Compound  Space group  System  Method  On-site force constant (stiffest axis, with all other atoms held) [eV/Å²]  On-site force constant (middle axis, with all other atoms held) [eV/Å²]  On-site force constant (softest axis, with all other atoms held) [eV/Å²]
beta-Ga2O3  C2/m  N_{O}-V_{Ga}, charge +4, at a 4-fold site of Ga and a 4-fold site of O, C1 but nearly Cs symmetry, atom: the defect's N, with 3 O as neighbours  DFT (r2SCAN)  74.5  70.2  23.9